Simulation summary

OsSi4As4 in P1, no. 1, recoil-free γ-ray resonance absorption by osmium-189
functional: r2SCAN meta-GGA
Mössbauer quadrupole coupling of osmium: -2.92 mm/s
Vzz(Os): -4.10 ×10²¹ V/m²
EFG asymmetry parameter η at the Os site: 0.75

IrOsGd2P2O2 in P-4m2, no. 115, recoil-free γ-ray resonance absorption by osmium-189
functional: r2SCAN meta-GGA
Mössbauer quadrupole coupling of osmium: 8.84 mm/s
Vzz(Os): 12.4 ×10²¹ V/m²
EFG asymmetry parameter η at the Os site: 0.00

OsYLi4O6 in C2, no. 5, recoil-free γ-ray resonance absorption by osmium-189
functional: r2SCAN meta-GGA
Mössbauer quadrupole coupling of osmium: -1.27 mm/s
Vzz(Os): -1.78 ×10²¹ V/m²
EFG asymmetry parameter η at the Os site: 0.69

Os2Cs4OCl10 in Pbca, no. 61, recoil-free γ-ray resonance absorption by osmium-189
functional: r2SCAN+rVV10
Mössbauer quadrupole coupling of osmium: 7.48 mm/s
Vzz(Os): 10.5 ×10²¹ V/m²
EFG asymmetry parameter η at the Os site: 0.29

NaY2OsO6 in P21/c, 189Os Mössbauer spectrum
functional: r2SCAN meta-GGA
Mössbauer quadrupole coupling of osmium: -3.90 mm/s
Vzz(Os): -5.48 ×10²¹ V/m²
EFG asymmetry parameter η at the Os site: 0.92

OsSe2 in Pa-3, 189Os Mössbauer spectrum
functional: r2SCAN meta-GGA
Mössbauer quadrupole coupling of osmium: -7.04 mm/s
Vzz(Os): -9.88 ×10²¹ V/m²
EFG asymmetry parameter η at the Os site: 0.00

C15 Os2U, recoil-free γ-ray resonance absorption by osmium-189
functional: r2SCAN meta-GGA
Mössbauer quadrupole coupling of osmium: -17.32 mm/s
Vzz(Os): -24.3 ×10²¹ V/m²
EFG asymmetry parameter η at the Os site: 0.00

C6H18O6OsP3S6 in C2/c, 189Os Mössbauer spectrum
functional: r2SCAN+rVV10
Mössbauer quadrupole coupling of osmium: -21.27 mm/s
Vzz(Os): -29.9 ×10²¹ V/m²
EFG asymmetry parameter η at the Os site: 0.07